DFT results

We ran rev-vdW-DF2//r²SCAN+rVV10 on N,N'-dimethylacetamidine adsorbed on α-cristobalite SiO2(101) with 4.9 single silanols per nm² (coverage 0.61 per nm², reacted: C4H11N2 (with H from the surface, unbound)) (remark: the same calculation in r2SCAN+rVV10 missed its lab check; other products may be lower) and found that its reactive chemisorption energy, gas-phase reference (negative = exothermic) is -1.31 eV.